Q: What does vdW-DF3-opt2 give for the (010) surface of Sc5S6 (C2/m) (10.9 Å film) (remark: doubtful: it includes the strain energy of another functional's geometry)?
A: The surface energy is 1.68 J/m^2.

Q: What does PET-OMat-S (machine-learned potential) give for Re substituting for Ge (site 2 of 2) in hexagonal FeGe (P6/mmm) (1 in 18)?
A: The energy of substitution is 1.86 eV.

Q: What does DFT-r2SCAN give for the (100) surface plane of Pd2SeS3 (P2_1) (slab thickness = 17.3 Å)?
A: The surface energy is 0.60 J/m^2.

Q: What does HSE06+D3(BJ) give for a sheet of UO2F2 (R-3m) (3 layers)?
A: The theoretical bandgap is 5.02 eV.

Q: What does DFT-HSE06 give for a (010)-oriented film of PdZn5 (t ≈ 12 Å, outermost Zn atoms replaced with In)?
A: The theoretical bandgap is 0.00 eV.

Task: estimate the DFT (LDA) result for a Ba-on-Na substitution in Rb2Na2ThO4 (C2/m) (site fraction 1/6).
Answer: theoretical maximum gap around the Fermi energy 1.468 eV and theoretical E_LUMO − E_HOMO 0.000 eV

Task: estimate the PET-OMat-S (machine-learned potential) result for Ti4AlN3 (P63/mmc).
Answer: ΔH_f -1.50 eV per atom

Q: What does DFT-PBEsol give for RaCrS2 (P4/nmm)?
A: The C13 is 17.56 GPa, the C33 is 108.6 GPa, the C44 is 17.13 GPa, the largest on-site spin moment is 3.279 μ_B, the Poisson's ratio (Voigt–Reuss–Hill average) is 0.275 and the aggregate compressional wave velocity V_P is 4.032 km s⁻¹.

Q: What does DFT-PBEsol give for the (100) surface of EuCuOSe (P4/nmm) (5.9 Å film)?
A: The surface energy is 0.80 J/m^2.

Task: estimate the DFT-r2SCAN result for a Sb-on-S substitution in dititanium trisulfide (Ti2S3) (R-3) (site fraction 1/18).
Answer: energy of substitution 2.72 eV

Task: estimate the DFT-r2SCAN result for a Zr-on-Hf substitution in Hf4Co7Ge6 (Im-3m) (site fraction 1/8).
Answer: density of states N(E) averaged over approximately E_F ± 0.4 eV 0.493 states/eV per atom

Q: What does MACE-MPA-0 (machine-learned potential) give for a Sc-on-Ti substitution (12-fold site) in Ti2As (P31m) (site fraction 1/18)?
A: The energy of substitution is 0.41 eV.